DFT results

| Crystal | System | Method | Remark | Se 4p share of the extra electron's orbital in the fragmented anion [%] | Root-mean-square radius of the extra electron's orbital in the fragmented anion [Å] |
|---|---|---|---|---|---|
| gaseous SeMe(NHMe) | name: methyl(methylamido)selenium | ωB97M-V//ωB97X-D3(BJ) | the ion is at best metastable | 95 | 1.6 |
| gaseous SeH(NH2) | name: amidohydridoselenium | ωB97M-V//ωB97X-D3(BJ) | - | 98 | 1.5 |